Task: estimate the TASK result for the Si_2Ge≡Ge• dangling bond with added O, near the SiO2/relaxed Si0.5Ge0.5(001) interface (0.9 Å from interface 1 on the Si0.5Ge0.5 side) (remark: one site in one model; shallow levels aren't counted; a lower structure may be missing; the passivant also bonds to other atoms; its rebonding leaves an atom further out short of a bond).
Answer: stable charge with the Fermi level at the VBM of Si0.5Ge0.5 0.00 e and stable charge with the Fermi level at the CBM of Si0.5Ge0.5 -1 e